Calculations on the gas-phase reaction HN(CH3)2 + Si(CH3)(OSiH3)3 → CH4 + Si(OSiH3)3(N(CH3)2) (second reactant: a molecular model of a methyl; surface modeled: a low-k organosilicate) with PBE0-D3(BJ)//ωB97X-D3(BJ) (remark: not checked against measurements) yield an activation enthalpy at 298 K (from separated reactants, singlet path) of 163.0 kJ/mol.

With r²SCAN-D4//ωB97X-D3(BJ), we obtain for the gas-phase reaction Si(CH3)2(N(CH3)2)2 + B(OH)(OSiH3)2 → Si(CH3)2(N(CH3)2)(OB(OSiH3)2) + HN(CH3)2 (second reactant: a molecular model of boron's hydroxyl; surface modeled: silica) (remark: not checked against measurements; part of the path wasn't followed, so the barrier may be higher) an activation enthalpy at 298 K (from separated reactants, singlet path) of 40.7 kJ/mol.

Calculations on the silylation channel of the gas-phase SiH₂I₂ + Si₂H₆ reaction leading to SiH₃SiH₂I + SiH₃I with CCSD(T)//ωB97X-D3(BJ) (remark: not checked against measurements; its basis overbinds saddles with such heavy atoms, so the barrier is probably too low) yield an activation enthalpy at 298 K (from separated reactants, singlet path) of 228.6 kJ/mol.

With ωB97M(2)//PBE0-D3(BJ), we obtain for the gas-phase reaction VO(OiPr)3 + NH3 → VO(NH2)(OiPr)2 + iPrOH (remark: not checked against measurements; the barrier from the reactants' complex may be much higher) an activation enthalpy at 298 K (one step, from separated reactants) of 76.0 kJ/mol.

With ωB97M-V//ωB97X-D3(BJ), we obtain for the gas-phase ligand exchange WH2Cp2 + SiH2Cl2 → WHCp2Cl + SiH3Cl (remark: not checked against measurements) an activation enthalpy at 298 K (from separated reactants, singlet path) of 140.9 kJ/mol.

Calculations on the gas-phase reaction SiMe(OMe)3 + HF → SiF(OMe)3 + CH4 with ωB97M(2)//PBE0-D3(BJ) (remark: not checked against measurements; the barrier from the reactants' complex may be much higher) yield an activation enthalpy at 298 K (one step, from separated reactants) of 139.5 kJ/mol.

Calculations on the gas-phase reaction Si(CH3)3(OCH3) + Si(OH)(NH2)3 → Si(CH3)3(OSi(NH2)3) + CH3OH (second reactant: a molecular model of a silanol on nitride; surface modeled: silicon nitride) with PW6B95-D3(BJ)//ωB97X-D3(BJ) (remark: not checked against measurements) yield an activation enthalpy at 298 K (from separated reactants, singlet path) of 105.2 kJ/mol.

Calculations on the gas-phase reaction TiCl3(NEtMe) → TiHCl3 + MeN=CHMe with ωB97M-V//PBE0-D3(BJ) (remark: not checked against measurements; the saddle lies below the separated products) yield an activation enthalpy at 298 K (one step) of 195.9 kJ/mol, a Gibbs energy of activation at 298 K and 1 bar (one step) of 199 kJ/mol, a Gibbs energy of activation at 500 K and 1 bar (one step) of 200 kJ/mol and a Gibbs energy of activation at 700 K and 1 bar (one step) of 201 kJ/mol.

Calculations on the abstraction SiHCl₃(g) + CH₃(g) → SiHCl₂(g) + CH₃Cl(g) with PW6B95-D3(BJ)//ωB97X-D3(BJ) (remark: the same calculation in ωB97M-V missed its lab check on activation energies) yield an activation enthalpy at 298 K (from separated reactants, doublet path) of 120.0 kJ/mol.

Calculations on the gas-phase reaction W(OtBu)6 + H2O → W(OH)(OtBu)5 + tBuOH with ωB97M(2)//PBE0-D3(BJ) (remark: not checked against measurements; the barrier from the reactants' complex may be much higher) yield an activation enthalpy at 298 K (one step, from separated reactants) of 149.3 kJ/mol.

Calculations on the gas-phase reaction BH2(NiPr2) → BH2(NHiPr) + propene with PBE0-D3(BJ) (remark: not checked against measurements) yield an activation enthalpy at 298 K (one step) of 333.8 kJ/mol and an activation entropy at 298 K and 1 bar (one step) of 22 J/(mol K).

Calculations on the gas-phase reaction BCl2(NiPr2) → BHCl2 + iPrN=CMe2 with r²SCAN-D4//PBE0-D3(BJ) (remark: not checked against measurements) yield an activation enthalpy at 298 K (one step) of 192.6 kJ/mol.

With ωB97M-V//ωB97X-D3(BJ), we obtain for the gas-phase ligand-exchange reaction Rh(CH₂CHCH₂)(CO)₂ + SiH₃N(CH₃)₂ → Rh(N(CH₃)₂)(CO)₂ + SiH₃CH₂CHCH₂ (remark: not checked against measurements; the saddle lies below the separated products) an activation enthalpy at 298 K (from separated reactants, singlet path) of 122.6 kJ/mol.

Calculations on the gas-phase abstraction pathway from Al(CH₃)₂Cl + H to Al(CH₃)₂ + HCl with r²SCAN-D4//ωB97X-D3(BJ) (remark: the same calculation in ωB97M-V missed its lab check on activation energies; the saddle lies below the separated products) yield an activation enthalpy at 298 K (from separated reactants, doublet path) of 53.0 kJ/mol.

With ωB97M-V//ωB97X-D3(BJ), we obtain for the gas-phase reaction HfCp2Cl2 + Si(OH)(CH3)(OSiH3)2 → Hf(OSi(CH3)(OSiH3)2)CpCl2 + CpH (second reactant: a molecular model of a silanol beside a methyl; surface modeled: a low-k organosilicate) (remark: not checked against measurements) an activation enthalpy at 298 K (from separated reactants, singlet path) of 41.3 kJ/mol.

Calculations on the gas-phase abstraction Al(CH3)3 + CH3 → Al(CH2)(CH3)2 + CH4 with PBE0-D3(BJ)//ωB97X-D3(BJ) (remark: the same calculation in ωB97M-V missed its lab check on activation energies) yield an activation enthalpy at 298 K (from separated reactants, doublet path) of 30.3 kJ/mol.